## Au1 Ba1 Mg2 Pt1 in I4mm, No. 107, neutral Pt_{Au} defect, cell size N_atoms = 25
HSE06 results
mean density of states in a window of roughly ±0.4 eV centred on E_F: 0.343 states/eV per atom

## Pt4 S1 Se6 Te1 in P1, No. 1, Sb_{S} defect, 1 out of 4
optB88-vdW results
mean density of states in a window of roughly ±0.4 eV centred on E_F: 0.255 states/eV per atom

## Co1 Ni2 Pt1 Si2 in P4mm, No. 99
LDA results
mean density of states in a window of roughly ±0.4 eV centred on E_F: 0.633 states/eV per atom

## V3Mo4 in R-3, Cr substituting for Mo (next to 2 Mo and 6 V), 1 in 16
r2SCAN results
mean density of states in a window of roughly ±0.4 eV centred on E_F: 0.735 states/eV per atom